a-SiO2 with an OH site density of 4.1 sites/nm², reaction O-[C3H9Si]* + Hf(MeCp)2Me2 → O-Hf(MeCp)2Me* + [C3H9Si]Me (Hf(MeCp)2Me2 = dimethylbis(methylcyclopentadienyl)hafnium) at a full inhibitor layer of (dimethylamino)trimethylsilane (bound by SiMe3(NMe2) + H* → SiC3H9* + C2H7N; 2.8 per nm²), less one molecule per cell,, surface cell area 1.45 nm², p = 10 Pa by transition-state theory on HSE06-D3(BJ)//r2SCAN+rVV10 (remark: not checked against measurements; a higher saddle may lie on the way; from a constrained structure, not a true saddle; one patch of a glass that a learned potential made; the slab has a lower form; with estimated vibrations) -> log10 of the net rate per site in s⁻¹, ignoring competing reactions (150 °C) -33.7, log10 of the net rate per site in s⁻¹, ignoring competing reactions (250 °C) -27.7, log10 of the net rate per site in s⁻¹, ignoring competing reactions (350 °C) -23.6
gas-phase dissociative electron attachment e⁻ + SnMe3(iPr) → SnMe3⁻ + iPr by r2SCAN-D4//ωB97X-D3(BJ) (remark: not checked against measurements) -> thermochemical threshold energy at 0 K 0.80 eV
H at an interstitial site in low-density amorphous InGaZnO4, ρ = 5.53 g cm⁻³, structure 1, 168 atoms per cell, EF = EC, μ = ½E(H2) by HISS (remark: a learned potential made the glass; not checked against measurements; includes a lasting rearrangement of the glass) -> formation energy at the most stable site (charge -1, as a hydroxyl beside two trapped electrons) -0.40 eV
MoO(CH3)Cl2* dissociation to MoO(CH3)Cl* + Cl* at the (110) surface of molybdenum by harmonic transition-state theory on r2SCAN+rVV10//rev-vdW-DF2 (remark: the same calculation in rev-vdW-DF2 missed its lab check on barriers) -> log10 of the backward rate constant in s⁻¹ (300 °C, per site at unit coverages) 5.7
Mn→Rh substitution (Mn in place of Rh) at the Σ3 (111)[1-10] symmetric tilt GB in CsCl-structure RhAl, 0.61 nm² per solute atom by GGA-PBEsol (remark: not checked against measurements) -> segregation energy from a substitutional site in bulk RhAl (negative if bound) (most stable site) 0.38 eV
dissociation of adsorbed SiCl3I into SiCl3* and I* on Si-terminated t-MoSi2(112) (tetragonal) by harmonic transition-state theory on optB88-vdW//rev-vdW-DF2 (remark: the same calculation in rev-vdW-DF2 missed its lab check on barriers) -> log10 of the forward rate constant in s⁻¹ (200 °C) 8.5, log10 of the forward rate constant in s⁻¹ (300 °C) 9.2, log10 of the forward rate constant in s⁻¹ (400 °C) 9.7, log10 of the backward rate constant in s⁻¹ (300 °C, per site at unit coverages) -4.9, log10 of the reaction probability per collision from the gas (300 °C) -2.4
gas-phase reaction Al(NCO)3 → Al(NCO)2 + NCO by CCSD(T)//PBE0-D3(BJ) (remark: not checked against measurements) -> bond dissociation enthalpy at 298 K 514.2 kJ/mol
ordered Hf0.5Zr0.5O2 (Pc), complex formed by a Ga atom occupying a Hf lattice site and the H interstitial, polar orthorhombic phase, Hf and Zr in alternate (001) planes, charge 0, atom: Ga with 6 O at 1.95 to 2.07 Å, part of the defect by r2SCAN ΔSCF (remark: such values missed their lab check, which had only other elements) -> core-level Ga 2p binding-energy shift (relative to Ga on Hf's site at charge -1) 0.17 eV, initial-state part of the Ga 2p shift (relative to Ga on Hf's site at charge -1) 0.15 eV, final-state (screening) part of the Ga 2p shift (relative to Ga on Hf's site at charge -1) 0.02 eV
adsorbate-free Rh(111), surface Rh atom (bonded to H and 9 Rh, and to Si of the adsorbate; 0.1 Å above the adsorbate-free surface's top heavy atom; one of 3 alike) beside reacted SiH3(NiPr2) (split into C6H14NSi (on Rh) and 3 × H (on Rh)), surface concentration Γ = 1.01 nm⁻² by r2SCAN ΔSCF on r2SCAN+rVV10 geometries (remark: its lab check passed, but had no case like this; other products may be lower) -> core-level Rh 3d5/2 binding energy (from the Fermi level, calibrated to one measured line) 307.02 eV, core-level Rh 3d5/2 binding-energy shift (relative to the substrate's own line) -0.20 eV, initial-state part of the Rh 3d5/2 shift (relative to the substrate's own line) -0.45 eV, final-state (screening) part of the Rh 3d5/2 shift (relative to the substrate's own line) 0.25 eV
a-Al2O3 with an OH site density of 7.2 sites/nm², reaction [C6H6N]* + Mo(PhEt)2 → [C6H6N]Mo(PhEt)* + PhEt (Mo(PhEt)2 = bis(ethylbenzene)molybdenum) at a full inhibitor layer of aniline (bound by aniline + OH* → C6H6N* + H2O; 4.5 per nm²), slab cell with a surface area of 1.11 nm² by HSE06-D3(BJ)//r2SCAN+rVV10 (remark: not checked against measurements; one patch of a glass that a learned potential made; the slab has a lower form) -> reaction energy (from the separated reactants to the adsorbed products) 1.57 eV, reaction energy (from the separated reactants to the separated products) 2.14 eV
C_Ru in Ru(10-10) (site depth 4.6 Å), optimized geometry has C off its nominal site by RPBE on rescaled rev-vdW-DF2 geometries (remark: the same calculation in rev-vdW-DF2 missed its lab check on pure metals) -> substitution energy (C taken from gaseous CH4 minus 2 H2, Ru returned to solid Ru) 4.68 eV
reaction RuH2F(g) → RuHF(g) + H(g) by B2GP-PLYP-D3(BJ)//ωB97X-D3(BJ) (remark: not checked against measurements; a species has a lower, rearranged form; a ground state's spin is unsure) -> bond dissociation energy at 0 K 2.26 eV
a 3-atom In cluster on bare GaN(10-10), lowest form found, unreacted with the surface by GGA-PBEsol (remark: the same calculation in r2SCAN+rVV10 missed its lab check) -> binding energy per atom against isolated adatoms (positive if bound) 0.33 eV, energy to detach one atom as an isolated adatom 0.59 eV, binding energy per atom against free atoms (positive if bound) 2.47 eV
amorphous InGaZnO_x (In/Ga/Zn molar ratio 1/2/1), O vacancy (charge +1; the missing O was bonded to 1 In and 2 Ga; nearest metals Ga at 1.7 Å, In at 2.7 Å, Ga at 2.9 Å, Ga at 3.0 Å and Zn at 3.1 Å) by HSE (remark: not checked against measurements; a learned potential made the glass) -> energy relative to the mean of the two neighbouring charge states (positive if this form is never stable) 0.91 eV
gaseous Ag(O2CH), name: (formato)silver by ωB97X-D3(BJ) -> zero-point energy 0.623 eV, lowest harmonic wavenumber 167 cm-1, highest harmonic wavenumber 3032 cm-1
diamond cubic Si (Fd-3m), interstitial Ni, neutral, 1e20 defects/cm³ by PBEsol (partly with r2SCAN force constants) + T-matrix and Boltzmann transport (remark: the same calculation in r2SCAN missed its lab check; rough, as an atom is too loosely held to be harmonic) -> lattice thermal conductivity at 300 K (with only the defect's force-constant change, as if it had no mass) 94.7 W/(m K)
non-crystalline Si3N4 with 4.3 surface NH2 and 4.3 surface NH per square nanometer, reaction NH2* + pyrrole → NC4H4* + NH3, surface cell area 1.16 nm², p = 10 Pa by transition-state theory on optB88-vdW//r2SCAN+rVV10 (remark: r2SCAN+rVV10 missed its lab check on sticking probabilities; its edge-sharing tetrahedra may be unusually reactive; one patch of a glass that a learned potential made; the slab has a lower form; with estimated vibrations) -> Arrhenius activation energy of the reaction from the adsorbed state (250 °C) 1.58 eV, log10 of the rate constant of the reaction from the adsorbed state in s⁻¹ (250 °C) -3.7, log10 of the reverse rate constant in s⁻¹ (250 °C) -0.5, log10 of the reaction probability per collision (250 °C) -13.0
an O vacancy near the interface of amorphous HfO2 on amorphous In2O3, 2.6 Å into the amorphous In2O3 from interface 2, total charge 0, reaction: the O vacancy + H2 → 2 H on its cations by HISS + transition-state theory with a kT/h prefactor (remark: one path at one site in one model; may include a change elsewhere in the stack; not checked against measurements) -> log10 of the zero-point-corrected reverse rate per second (at 125 °C) -5.6, log10 of the zero-point-corrected reverse rate per second (at 400 °C) 2.2
a-TiO2 with an OH site density of 4.1 sites/nm², reaction O-H* + MoO2Br2 → O-MoOBr2(OH)*, slab cell with a surface area of 1.46 nm² by HSE06-D3(BJ)//r2SCAN+rVV10 (remark: r2SCAN+rVV10 missed its lab check on barriers; a higher saddle may lie on the way; an unconfirmed saddle; one patch of a glass that a learned potential made) -> activation barrier (from the adsorbed state) 0.80 eV, transition-state energy (relative to the separated reactants) -0.53 eV
isolated neutral K–Hf atom pair, lowest electronic state found, interaction energy divided by the bare nuclear Coulomb repulsion by scalar-relativistic r2SCAN (remark: not checked against measurements) -> screening function (0.7 Å apart) 0.0208, screening function (0.8 Å apart) 0.0145, screening function (0.9 Å apart) 0.0101
amorphous oxide of In and Zn in the atomic ratio 2:1, O atom (bonded to 4 In at 2.05 to 2.44 Å), quenched, defect-free, sample ID 2 by HSE06 on r2SCAN geometries (remark: such values missed their lab check; a learned potential made the glass) -> quadrupole coupling C_Q of ¹⁷O 1.65 MHz
gaseous LaCl2(OiPr), name: dichloro(isopropoxo)lanthanum by ωB97M-V//ωB97X-D3(BJ) (remark: not checked against measurements) -> vertical ionization energy 9.96 eV, adiabatic ionization energy 9.10 eV, vertical electron affinity 0.83 eV, adiabatic electron affinity 0.92 eV, anion vertical detachment energy 1.07 eV
reaction AsOI(g) → AsO(g) + I(g) by r2SCAN-D4//ωB97X-D3(BJ) (remark: not checked against measurements) -> bond dissociation energy at 0 K 2.34 eV
bare monoclinic HfO2(001), etch step CCl4(g) → CCl3 (near the surface, with no covalent bond to it) + Cl (on 2 Hf), where the CCl3 is held as a cation (CCl4 breaking its C-Cl bond), 1.06 nm² cell by r2SCAN+rVV10 (remark: the surface is metastable, as it has a lower form) -> zero-point correction to the activation barrier (from the adsorbed state) -0.01 eV, zero-point correction to the transition-state energy (relative to the separated reactants) 0.01 eV, zero-point correction to the adsorption energy before reaction 0.02 eV